DFT results

[r2SCAN+rVV10//rev-vdW-DF2] AlH adsorbed on Pt(111) (remark: the same calculation in rev-vdW-DF2 missed its lab check): formation energy with respect to solid Al and gas-phase H₂ = -2.21 eV
[PBEsol + Boltzmann transport with a constant relaxation time] CaAuBi [P6₃mc], crystal structure from r2SCAN (remark: the same calculation in r2SCAN missed its lab check on Hall coefficients for a constant mean free path; without dispersion, so weakly bound layers or chains may lie too far apart; the mean Hall coefficient's sign depends on the scattering that is assumed; so anisotropic that a polycrystal's value can lie far from the mean): ordinary low-field Hall coefficient RH for B ∥ a at 295 K (negative for electrons) = -0.352 ×10⁻¹⁰ m³/C, low-field ordinary Hall coefficient RH at 295 K for B ∥ c = -79.8 ×10⁻¹⁰ m³/C, ordinary Hall coefficient R0 in the weak-field limit at 295 K, averaged over directions (negative for electron-like carriers) = -26.8 ×10⁻¹⁰ m³/C
[CCSD(T)-corrected RPA+rSE//r2SCAN+rVV10] SiMe3(NMe2) adsorbed on amorphous SiO2 with 4.1 Si-CH3 per nm², not dissociated, surface concentration 0.69E14 cm-2 (remark: not checked against measurements; one small patch, and a learned potential made the glass): adsorption energy, defined as E(adsorbate/surface) − E(surface) − E(free adsorbate) = -0.54 eV
[ωB97M-V/C-PCM//B3LYP-D4] the aqueous cleavage of the Si-N bond of SiF3-NHSiH3 (a cluster model of silicon nitride) by water (helped by NH3), 3 further explicit waters, etchant at 1 mol/L, associative path (remark: this method missed its lab check; no saddle was found, so a constrained structure stands in for it): activation free energy from the separated reactants to the first transition state (Si–O bond formation) at 25 °C = 33.3 kJ mol⁻¹
[DFT-PBEsol] Pt_2 on clean Ti-terminated TiN(111), lowest-energy structure found, unreacted with the surface (remark: the same calculation in r2SCAN+rVV10 missed its lab check; includes a change of the slab's own moment; the slab's magnetism may be an artefact): binding energy per atom relative to isolated adatoms (positive = bound) = 0.04 eV, detachment energy of one atom to an isolated adatom = 0.09 eV, energy per atom above the bulk-metal reference = -1.02 eV
[transition-state theory on rev-vdW-DF2//r2SCAN+rVV10] amorphous Al₂O₃ with 7.2 OH/nm², reaction MoOF4 → MoOF3* + F* at a full inhibitor layer of aniline (bound by aniline + OH* → C6H6N* + H2O; 4.5 per nm²), 10 Pa gas pressure, 1.11 nm² cell (remark: not checked against measurements; from a constrained structure, not a true saddle; one patch of a glass that a learned potential made; the slab has a lower form; the top may be a constrained point on the way into the layer; with estimated vibrations): log10 of the forward rate constant from the adsorbed state (s⁻¹) at 400 °C = 2.0
[r2SCAN+rVV10] bare Ru(0001), reaction CoCp(CO)2 → C7H4CoO2* + H* (by C-H scission; CoCp(CO)2 = dicarbonyl(cyclopentadienyl)cobalt), 1.01 nm² cell: C–H separation at the saddle point for the bond that breaks = 1.50 angstrom, lower bound on the imaginary frequency of the transition state = 828 1/cm
[ωB97M-V//ωB97X-D3(BJ)] the gas-phase dissociation thd → (CH3)3CC(O)CHCO + tBu, parent molecule: the neutral radical of the 2,2,6,6-tetramethyl-3,5-heptanedionato ligand (remark: not checked against measurements): BDE at 0 K = 0.87 eV